1. aluminum nitride, Ti substitutional on Al, charge -1, spin 1, about C3v symmetry, nucleus: Al with 4 N at 1.83 to 1.90 Å, 3.15 Å from the atom with the most spin, mean of 6 alike: r2SCAN on HSE06 geometries ²⁷Al quadrupolar coupling constant -4.08 MHz, site spin magnetisation (Voronoi-cell integration) 0.010 electrons